DFT results

| Formula | Space group | Functional | Excess enthalpy over a mechanical mixture of P-4m2 MgCd3S4 and P-4m2 MgHg3S4 [meV/atom] |
|---|---|---|---|
| CdHg2MgS4 | P-4m2 | PET-MAD-S 1.6 (machine-learned potential) | 2.585 |